Calculated properties

| Crystal | Symmetry | Case | Method | Remark | Result |
|---|---|---|---|---|---|
| Sr₄YZn₅ | P4/mmm, #123 | - | r²SCAN | - | DOS at E_F 0.70 per eV per atom |
| La₂VIr₃P₄ | P4̄m2, #115 | - | r²SCAN | - | normalized volume derivative of the magnetic moment, (V/M)(dM/dV) 1.01; bulk modulus −V(∂P/∂V) 158 GPa |
| K₂BaCe₃O₈ | R3m, #160 | - | r2SCAN shifted to the HSE06 gap | - | refractive index in the long-wavelength limit 1.89; optical permittivity ε_opt 3.55; optical constant n at 589 nm 1.94; zero-frequency electronic birefringence Δn(0) 0.167; birefringence at 589 nm 0.190; Abbe coefficient 24 |
| Ca3IrGa3 | C2/m | - | r²SCAN | - | shortest Ir–Ga bond length 2.48 Å; distance between nearest gallium atoms 2.56 Å; shortest Ca–Ga bond length 3.04 Å |
| Hf₂TiAlN | P4/mmm, #123 | - | r²SCAN | - | 5d orbital population per Hf atom (occupied states) 3.0; DOS-weighted average of E − E_F over occupied Hf 5d states -2.68 eV; 3d orbital population per Ti atom (occupied states) 2.8; DOS-weighted average of E − E_F over occupied Ti 3d states -2.04 eV; 3p orbital population per Al atom (occupied states) 2.4; DOS-weighted average of E − E_F over occupied Al 3p states -2.85 eV |
| CsYCdTe₃ | Cmcm, #63 | - | HSE | - | computed band gap E_g 2.24 eV |
| NbNi₆Al | P6̄m2, #187 | - | r²SCAN | - | Im ε_inter at ħω = 0.5 eV 55; Im ε_inter at ħω = 0.75 eV 66; Im ε_inter at ħω = 1 eV 57; Im ε_inter at ħω = 1.25 eV 48; Im ε_inter at ħω = 1.5 eV 37; Im ε_inter at ħω = 2 eV 37 |
| Y₂OSe₂ | Pnma, #62 | - | HSE | - | computed E_g^dir 2.66 eV; computed band gap with SOC 2.60 eV |
| C₇H₂₀ClO₂PSi₂ | P1̄, #2 | - | r2SCAN+rVV10 | - | electron effective mass at 20° from the b axis 0.63 m_0; electron effective mass m* along a direction tilted 22° from the reciprocal axis a* 0.86 m_0; effective mass m_n* for electrons 13° away from [111̄] 0.97 m_0 |
| MgRhSi2 | Cmcm | - | r²SCAN | - | small-sphere absorption in water over the 400–700 nm range 12 μm²/μm³; small-sphere absorption in water over the 700–1350 nm range 6.4 μm²/μm³ |
| Hg₂TaV₂S₆ | P1̄, #2 | - | r2SCAN+rVV10 | - | DOS-weighted average of E − E_F over occupied S 3p states -3.56 eV |
| YWN3 | R3c | - | r²SCAN | - | D_calc 8.55 g/cm^3 |
| cubic antiperovskite K₃OI | - | - | r2SCAN+rVV10 | - | 11 component of the elastic stiffness tensor in Voigt notation 50.2 GPa; 12 component of the elastic stiffness tensor in Voigt notation 10.4 GPa; 44 component of the elastic stiffness tensor in Voigt notation 13.6 GPa |
| HgPdRh2O6 | Cmmm | - | r²SCAN | - | worst-axis ρ_0λ 48.4 ×10⁻¹⁶ Ω m²; charge-current spin polarization P_j -18 % |
| Mn₂Pd₈P | Immm, #71 | - | r²SCAN | - | mean Mn Bader volume 11.0 Å3; mean Pd Bader volume 16.4 Å3; mean P Bader volume 11.9 Å3 |
| Mg5Sb4 | Cmce | 121Sb Mössbauer spectrum | r²SCAN | - | average Mössbauer isomer shift (IS) referenced to InSb 0.19 mm/s |
| SrPd₂SnSb | P4/nmm, #129 | Mössbauer signal from 119Sn nuclei | r²SCAN | - | Sn isomer shift δ (vs. CaSnO₃ or SnO₂) 1.85 mm/s; Mössbauer quadrupole splitting of tin 1.00 mm/s; zz component of the Sn electric-field-gradient tensor in its principal axis system -12.1 ×10²¹ V/m²; EFG asymmetry parameter η at the Sn site 0.00 |
| Y3Rh4B4C3 | I4/mmm | - | r²SCAN | - | ΔE_f -0.65 eV per atom |
| YIn | Cmcm, #63 | - | r²SCAN | - | PDOS(E_F) of yttrium 4d orbitals per eV per atom of Y 0.90; PDOS(E_F) of indium 5s orbitals per eV per atom of In 0.010; PDOS(E_F) of indium 5p orbitals per eV per atom of In 0.28 |
| Ca₃GeBr₈ | R3̄m, #166 | - | r2SCAN+rVV10 | - | mean atomic volume 31.5 Å³ per atom |
| Mn₃Sn₂S₂ | R3̄m, #166 | - | r²SCAN | metallic, and in good metals electrons carry most of the heat | B/G 1.40; longitudinal acoustic velocity 3.97 km s⁻¹; transverse elastic wave velocity v_t 2.40 km s⁻¹; average speed of sound 2.65 km s⁻¹; Debye temperature 294 K; minimum lattice thermal conductivity 0.68 W/(m·K) |
| C₁₁H₁₄N₂O₄ | P2₁, #4 | - | r2SCAN+rVV10 | - | ∂E_g/∂p -41.2 meV/GPa; computed volume deformation potential of the band gap a_V 0.57 eV; computed slope of the minimum direct gap vs. ln(V/V_0) 0.57 eV; bulk modulus −V(∂P/∂V) 13.9 GPa |
| Pd₅Ga₃ | Pbam, #55 | - | r²SCAN | - | average interband contribution to Im(ε) in the 800–2500 nm range 49 |
| Cm₂PoO₂ | I4/mmm, #139 | - | r²SCAN | - | splitting between the top valence band and the next same-spin band 0.26 eV |